r2SCAN+rVV10 predicts that one lithium atom on a suspended hexagonal BN single layer with a four-atom nanopore centred on a missing N site, its three neighbours also missing (relaxed adsorption geometry) has a Bader charge of Li of 0.93 e, a Hirshfeld moment of Li of 0.02 μB, a net spin moment of 1 μB and a shortest Li-N distance of 2.05 Å. optB86b-vdW on r2SCAN geometries predicts that sodium diffusion by exchange with a vacancy in intermetallic Al3Sc in #221 (substituting for Al, as a complex with a vacant Al site) (remark: not checked against measurements) has a solute-vacancy binding energy (positive if they attract) of 0.00 eV. HISS + one-dimensional multiphonon theory with HSE06 coupling predicts that a missing arsenic atom (v_As) in GaAs (gallium arsenide) (N↑ − N↓ equivalent to 1 μB at q = 0 and 0 μB at q = -1) (remark: one charge is never the lowest (negative U); one vibration describes it poorly; such values missed their lab check badly, and real capture can be far faster) has a direct multiphonon capture cross-section at 300 K (electron capture at charge 0) of 4.9e-14 cm². detailed balance with unit sticking on r2SCAN+rVV10//rev-vdW-DF2 predicts that (CH3)3CNH2/ε-TaN(10-11) (N-terminated surface) (remark: the same calculation in rev-vdW-DF2 missed its lab check on binding energies) has a log10 of the desorption rate constant in s⁻¹ (200 °C) of -4.7, a log10 of the desorption rate constant in s⁻¹ (300 °C) of -0.9 and a log10 of the desorption rate constant in s⁻¹ (400 °C) of 1.7. LAK on r2SCAN geometries predicts that an O atom (bonded to 2 In and 2 Zn at 2.12 to 2.17 Å) in amorphous InGaZnO_x (In/Ga/Zn molar ratio 1/1/2) (melt-quench model no. 2, without defects) (remark: such values missed their lab check; a learned potential made the glass) has a quadrupole coupling C_Q of ¹⁷O of 3.50 MHz. r2SCAN-D4//ωB97X-D3(BJ) gives dissociative electron capture by gaseous RuH(CO) to form the RuH⁻ anion and neutral CO (remark: not checked against measurements) a thermochemical threshold energy at 0 K of 1.84 eV. r2SCAN+rVV10 in VASP gives SiMeCl3 adsorbed on bare NiAl(110) (intact molecule, surface coverage 1.08 nm^-2) (remark: this method missed its lab check; at best metastable, as a reacted form is lower in r2SCAN+rVV10) an adsorption energy (negative if bound) of -0.41 eV. DFT (r2SCAN) predicts that Ni at the Ir(111)/TiN(111) coincidence interface with Ti-terminated TiN (Γ = 1/1.02 atoms/nm², 16:13 interface supercell, twisted by 13.9°, TiN lattice strained 0.8% and 0.8%) (remark: this method missed its lab check; an idealized interface, with no sites tried inside the TiN; the conductor would break within itself first) has a Rice-Wang change in the work of separation per solute atom (negative if embrittling) (solute on the TiN fracture surface) of 0.35 eV and a change in the work of separation per area (solute on the TiN fracture surface) of 0.05 J/m².